DFT results

GdTlSe2 [R-3m], (11-20) surface, 4.1 Å film; PET-OMat-S (machine-learned potential); surface formation energy: 0.38 J/m²
Ru4Ni3 [C2/m], (0 0 1) surface, 22.8 Å film; HSE06 hybrid DFT (remark: doubtful: it includes the strain energy of another functional's geometry); surface formation energy: 2.64 J/m²